Formula; Space group; System; Theory; Remark; Result
ordered Hf0.5Zr0.5O2; P21; point defect Al(Zr), an ordered alloy, with the pure elements as reservoirs; rev-vdW-DF2 with HSE06 band edges; not checked against measurements; "midgap formation energy 3.06 eV; favoured charge state with the Fermi energy at the middle of the band gap -1 e"
dehydrated amorphous SiO2 with strained, exposed Si sites and 1.4 free OH/nm²; -; Al atom (bonded to 2 C, and to O of the surface) of intact adsorbed AlMe3, coverage 0.69 per nm²; PBEsol ΔSCF on r²SCAN+rVV10 geometries; "not checked against measurements; one small patch, and a learned potential made the glass; the surface is metastable, as it has a lower form; partly dissociated, with a bond stretched by over 18%; at best metastable, as a reacted form is lower"; binding-energy shift ΔEB of the Al 2p3/2 level relative to Al with 3 C neighbors in gaseous Me3Al 0.77 eV
H loss from (CH3)3CN* to form CH3C(CH2)(CH3)N* and H* on the Si-terminated (112) facet of tetragonal-phase MoSi2 already carrying 16.9 Si adatoms per nm²; -; 1.24 nm² cell; harmonic transition-state theory on rev-vdW-DF2; "this method missed its lab check on clean surfaces' barriers; the surface itself rearranges; the layer rearranges into a lower form than its reference; the layer has a lower arrangement that the search missed; counts from the reactant's rearranged layer"; "log₁₀ of the forward rate constant kf (s⁻¹) at 200 °C -7.7; log₁₀ of the forward rate constant kf (s⁻¹) at 300 °C -4.2; log₁₀ of the forward rate constant kf (s⁻¹) at 400 °C -1.7; log10 of the reverse reaction rate per site in s⁻¹ at unit coverages and 300 °C -9.8"
Ru(0001) with a terrace Br density of 1.0 per nm²; -; etch step *RuBr + *Br → RuBr2(g) (the Ru is an adatom, and takes Br from the terrace), 1.01 nm² cell; RPBE//r²SCAN+rVV10; "not checked against measurements; a higher saddle may lie on the way; the open-shell product is less sure"; effective activation energy Ea,eff (largest uphill climb from any state to a later one, desorption included) 3.78 eV
clean Pd-terminated Pd2Si(10-10) surface (Fe2P-type structure); -; cut with its top layer 0.34 Å above the next (Si) layer, primitive surface cell; r²SCAN + Boltzmann transport; this method missed its lab check on pure metals; "degree of diffuse electron scattering, 1 - p (0 when purely specular) 0.372; current-direction-averaged slope of film resistivity versus inverse thickness per surface, thick-film limit 11.40 μΩ cm nm; dρ/d(1/t) per surface in the thick-film limit, J ∥ [0001] 6.06 μΩ cm nm; dρ/d(1/t) per surface in the thick-film limit, J ∥ [1-210] 16.69 μΩ cm nm; pre-relaxation diffuseness 1 - p of electron scattering (0 if perfectly specular) 0.355; (ρ_film − ρ0)·t/2 for a thick film with two identical, totally diffuse surfaces 30.64 μΩ cm nm"
low-density a-InGaZnO4 (ρ = 5.24 g/cm³); -; "In atom (neighbours O at 2.10, 2.21, 2.27, 2.27, 2.27 and 2.43 Å; H at 2.31 Å; nearest metal Zn at 3.01 Å; 2.31 Å from the defect) at an O vacancy holding one H (charge 0; as H on metal; the missing O was bonded to 2 In and 1 Zn; nearest metals In at 1.8 Å, In at 1.9 Å, Zn at 2.2 Å, Zn at 2.5 Å and In at 3.5 Å)"; HSE06 on r²SCAN geometries; "not checked against measurements; a learned potential made the glass; this method's Ga and In couplings were 30 to 70% too small in two measured radicals; the isotropic part lacks core polarization; this form is never the stable one in HSE06"; "isotropic hyperfine parameter a for In-115 164 MHz; principal ¹¹⁵In hyperfine coupling constant of least magnitude 161 MHz; ¹¹⁵In hyperfine coupling tensor principal component (intermediate in magnitude) 161 MHz; strongest principal hyperfine coupling to the indium-115 nucleus 171 MHz"
the reaction NH3* → NH2* + H* on Mo(110) precovered with 7.1 F per nm²; -; 1.12 nm² cell; r²SCAN+rVV10//rev-vdW-DF2; "the same calculation in rev-vdW-DF2 missed its lab check on clean surfaces' barriers; the barrier may be too high, as the path starts above the reactants' lowest state; the layer rearranges into a higher form than its reference, and a lower one may exist"; "forward activation barrier from the adsorbed reactant 0.95 eV; transition-state energy relative to the separately adsorbed products 1.45 eV; change in transition-state energy from the clean surface, with both energies relative to the gas 0.17 eV"
low-k organosilicate glass (SiCOH) with a 1:1 CH3:Si ratio (Si22C22O33H66 supercell); -; reaction Si-CH3 + HF → Si-F + CH4 of one molecule with one Si-CH3 bond, at one 1.86 Å bond picked for a low transition state, with the attacked Si bonded to 2 O and 2 C, and the leaving C to 3 H and 1 Si at angles of 110°, 111° and 112° to the bond; rev-vdW-DF2 on r²SCAN+rVV10 geometries; "not checked against measurements; the glass is a bond-switching model"; energy of the molecular precursor state relative to the gas-phase molecule plus the empty glass -0.48 eV
hydroxylated monoclinic ZrO2 (-111) surface with a bridging OH density of 4.5 nm⁻²; -; "reaction Ru(tmm)(CO)3 → Ru(tmm)(CO)2* + CO (Ru(tmm)(CO)3 = tricarbonyl(trimethylenemethane)ruthenium) at a full inhibitor layer of butanethiol (bound by BuSH + OH* → C4H9S* + H2O; 3.0 per nm²), less one molecule per cell,, 1.33 nm² cell"; HSE06-D3(BJ)//r²SCAN+rVV10; "not checked against measurements; from a constrained structure, not a true saddle; the constraint may raise the top"; "ETS relative to the separated reactants 0.85 eV; activation barrier from the adsorbed state 1.89 eV; ΔE‡ shift of the TS level by the inhibitor (inhibited − uninhibited, best site on each) 0.14 eV"
gas-phase conversion of TiF4 to TiClF3 via protonolysis by HCl with release of HF; -; -; PW6B95-D3(BJ)//ωB97X-D3(BJ); the same calculation in ωB97M-V missed its lab check on activation energies; ΔH‡ (298 K, singlet path, vs. separated reactants) 50.7 kJ mol⁻¹
anatase TiO2; I41/amd; Ca on Ti's site; DD-RSH-CAM; -; emission linewidth at 300 K for electron capture by the -1 charge state 0.82 eV
N on O's site in amorphous In-Ga-Zn oxide (In:Ga:Zn = 1:4:1); -; at an O site originally bonded to Ga at 1.82 Å, Ga at 2.03 Å, Ga at 2.18 Å, In at 2.34 Å; hybrid DFT (HSE06); "a learned potential made the glass; not checked against measurements, and a related check on crystals missed; a single hole may be bound too weakly; one site in one model"; "charge-state transition level (0/+) under the CBM 1.43 eV; charge-state transition level (−/0) under the CBM 1.51 eV; charge-state transition level (0/+) referenced to the VBM 1.71 eV; charge-state transition level (−/0) referenced to the VBM 1.63 eV"
Y2Al; Pnma; r2SCAN structure, axes b < a < c; r²SCAN+SOC + Boltzmann transport with a constant mean free path; the same calculation in r2SCAN missed its lab check; "ordinary low-field Hall coefficient RH for B ∥ a at 295 K (negative for electrons) 1.28 ×10⁻¹⁰ m³/C; ordinary RH (B ∥ b, B → 0, 295 K) 4.67 ×10⁻¹⁰ m³/C; normal Hall coefficient at 295 K in a weak magnetic field parallel to c (negative for n-type conduction) -11.5 ×10⁻¹⁰ m³/C; directional mean of the ordinary Hall coefficient for ωcτ ≪ 1 at 295 K (RH < 0 for electrons) -1.84 ×10⁻¹⁰ m³/C"
layered hexagonal (held flat) GaN with Gd on 16.7% of the cation sites; -; stress-free, one quasi-random Ga40Gd8N48 cell; DFT (r2SCAN); not checked against measurements; ΔE relative to wurtzite 380.6 meV per formula unit
diamond cubic Si; -; N(i)–C(Si) complex, charge -1, Cs symmetry, atom: the defect's N, with 2 Si as neighbours; DFT (r2SCAN); -; "largest wavenumber from the one-atom partial Hessian (rest of the lattice frozen) 1141 cm^-1; middle principal Einstein frequency of the atom with the rest of the lattice held fixed 330 cm^-1; Einstein wavenumber along the softest principal axis (all other atoms fixed) 126 cm^-1"
polar orthorhombic (Pca21) ZrO2 with Mg on 3.12% of the cation sites and compensating vacancies on 1.56% of the O sites; -; (111) film at -2% biaxial strain, one quasi-random Zr31MgO63 cell; DFT (r2SCAN); not checked against measurements; "one third of the trace of the static dielectric tensor at fixed strain 24.7; static dielectric constant perpendicular to the film plane at constant strain 26.4; ε∞ (mean) 4.96; static dielectric constant along the long a axis at fixed strain 20.6; εb at fixed strain (static) 25.4; static dielectric constant along the polar c axis at fixed strain 28.1"